Calculated properties

Sc3C2Sb (space group P6_3/mmc, no. 194), Nb substituting for Sc (3-fold site), 1 in 18
functional: HSE06
remark: doubtful: the cells may differ in a second way, such as a distortion that only some of them made, so their differences needn't come from the stated change
substitution energy: -1.47 eV

tantalum molybdenum tungsten nitride Ta4Mo3WN4 (space group I4mm, no. 107)
functional: PET-OMat-S (machine-learned potential)
formation energy: -0.77 eV per atom

Ba-Pt-Al compound BaPtAl2 (space group R3m, no. 160)
functional: r²SCAN
mean atomic volume: 25.5 Å^3/atom

MgB2F8 (space group C2/m)
functional: r²SCAN+D3(BJ)
formation energy: -3.30 eV per atom

HgSe (space group Pmmn), (100) surface, 6.5 Å film
functional: HISS+SOC
IP: 6.24 eV
experiment: HgSe (F-43m): ionisation energy = 5.8 eV (photoelectric threshold)

InAlB4N6 (space group P3m1, no. 156), Si substituting for In, 1 in 4
functional: HSE06
calculated maximum gap around the Fermi energy: 1.362 eV
calculated ε(lowest unoccupied) − ε(highest occupied): 1.362 eV
cell spin magnetic moment: 1 μB
max. atomic spin moment ms: 0.244 μB

Pt-Au-Zn compound Pt2AuZn6 (space group C2/m, no. 12), (010) surface plane, 7.6 Å film
functional: PBEsol
electronic density of states near the Fermi level (within about 0.2 eV): 0.317 states/eV per atom

InS (indium monosulfide) (space group C2/m, no. 12)
functional: BEEF-vdW
modulus of rigidity (Hill average): 11.27 GPa
polycrystalline Young's modulus (Hill): 28.49 GPa
Poisson's ratio (Voigt–Reuss–Hill average): 0.264

thulium cobalt germanide TmCo2Ge2 (space group I4/mmm, no. 139)
functional: HSE06
magnetic moment: 0.39 μB per atom

Cr-Co-Ga compound CrCo5Ga4 (space group P4/mmm, no. 123), (110) surface plane, 8.0 Å film
functional: PBEsol
average nearest-neighbor distance ⟨dNN⟩: 2.400 Å
film thickness (nucleus to nucleus): 6.457 Å
minimum atomic pair distance r_min: 2.289 Å

stannite Cu2HgGeS4 (space group I-42m, no. 121), Re substituting for Cu, 1 in 8
functional: r²SCAN
remark: doubtful: the moment doesn't fit the electron count, so bands are partly filled on this k-mesh
cell spin magnetic moment: 1.186 μB
max. atomic spin moment ms: 0.476 μB

magnesium chromium nitride Mg3CrN4 (space group Pmn2_1, no. 31), C substituting for N (site 2 of 3), 1 in 16
functional: PBEsol
cell spin magnetic moment: 1 μB
max. atomic spin moment ms: 0.302 μB

GeSi6C (space group Amm2, no. 38), P substituting for Si (next to 1 C), 1 in 24
functional: LDA
electronic density of states near the Fermi level (within about 0.4 eV): 0.138 states/eV per atom

Sc2Ti2CBi2, (001) film, about 15 Å thick (on the ordered crystal's own axes)
functional: BLYP
electronic density of states near the Fermi level (within about 0.2 eV): 0.733 states/eV per atom

Zr5TiSi4 (space group P4/m)
functional: PET-OMAD-S (machine-learned potential)
modulus of rigidity (Hill average): 70.87 GPa
polycrystalline Young's modulus (Hill): 178.0 GPa
maximum zone-centre vibrational frequency of the computational cell: 403.0 cm^-1
ΔE_mix vs. P4/mbm Ti3Si2 and P4/mbm Zr3Si2: -0.061 meV atom⁻¹
Poisson's ratio (Voigt–Reuss–Hill average): 0.256
polycrystalline longitudinal sound velocity: 6.118 km/s

Ag3BiSe4 (space group Pmn21), neutral Se vacancy (site 1 of 3), 32-atom cell
functional: HSE12s
remark: doubtful: the cells may differ in a second way, such as a distortion that only some of them made, so their differences needn't come from the stated change
electronic density of states near the Fermi level (within about 0.4 eV): 0.448 states/eV per atom

zirconium vanadium molybdenum nitride ZrV3Mo2N6 (space group P3m1, no. 156), neutral interstitial C, 48-atom cell
functional: HSEsol
electronic density of states near the Fermi level (within about 0.4 eV): 0.346 states/eV per atom

1T-hafnium ditelluride, Ni substituting for Hf, 1 in 9
functional: OFR2
electronic density of states near the Fermi level (within about 0.4 eV): 0.328 states/eV per atom

MgSnN2 (magnesium tin nitride) (space group I-42d, no. 122)
functional: PBEsol
remark: without LO-TO splitting
highest Γ-point phonon frequency: 636 cm^-1

Pd-Pt-Sn compound PdPt7Sn (space group Imm2, no. 44)
functional: r²SCAN
average bond length from Pt to its 12 closest atoms: 2.811 Å

cesium strontium bismuth bromide CsSrBiBr6 (space group P312, no. 149)
functional: optB88-vdW
remark: doubtful
mh* (harmonic average over directions): 5.942 m_0

Fe-Co-Pt compound FeCo4Pt (space group P6/mmm, no. 191), (10-10) surface plane, 13.8 Å film
functional: HSE06
remark: doubtful: it includes the strain energy of another functional's geometry
surface energy σ: 1.81 J/m²

Ba-Ir-Cu compound Ba2IrCu (space group R3m, no. 160)
functional: r²SCAN
electronic density of states near the Fermi level (within about 0.4 eV): 0.617 states/eV per atom

V2SnPtS7Te (space group Cm)
functional: SevenNet-0 (machine-learned potential)
K0: 37 GPa

Co-Ni-Al compound CoNi2Al2, (001) film, about 7 Å thick (on the ordered crystal's own axes)
functional: HSE06
work function Φ: 4.74 eV

InSnAu4Sb2Bi4 (space group Pm, no. 6)
functional: optB88-vdW
remark: doubtful: it includes the strain energy of another functional's geometry
formation energy: -0.01 eV per atom

Ta2VO6 (space group P42/mnm), Lu substituting for Ta, 1 in 8
functional: PBEsol
remark: not the ground state
substitution energy: -2.40 eV

CsK3Cu2P2 (space group Pm), neutral Cs vacancy, 32-atom cell, from the pure elements
functional: r²SCAN+D4
remark: doubtful: it includes the strain energy of another functional's geometry
formation enthalpy: 0.94 eV

Sr2AsI (space group R-3m), (11-20) surface, 9.1 Å film
functional: r²SCAN
calculated Eg^dir: 1.466 eV

scandium manganese germanide ScMnGe (space group I4/mmm, no. 139)
functional: PBEsol
single-crystal elastic constant C13: 75.82 GPa
single-crystal elastic constant C33: 194.2 GPa
single-crystal elastic constant C44: 66.55 GPa
max. atomic spin moment ms: 1.886 μB
Poisson's ratio (Voigt–Reuss–Hill average): 0.254
polycrystalline longitudinal sound velocity: 5.852 km/s

strontium magnesium rhodium arsenide Sr2MgRh4As3 (space group C222, no. 21), Sn substituting for As (4-fold site), 1 in 9
functional: r²SCAN+SOC
remark: doubtful: it includes the strain energy of another functional's geometry
substitution energy: 0.16 eV

epsilon-iron monosilicide, Ir substituting for Si, 12.5% Ir
functional: r²SCAN
remark: doubtful: the moment doesn't fit the electron count, so bands are partly filled on this k-mesh
cell spin magnetic moment: 13.39 μB
max. atomic spin moment ms: 2.340 μB